DFT results

With HSEsol, we obtain for tetragonal Sn3SrBa2O9 (P4/mmm) a theoretical band gap of 2.65 eV.
Calculations on cubic iron(II) oxide (FeO) (F-43m) (in the FeN lattice) with GGA-PBEsol yield a theoretical band gap of 0.00 eV.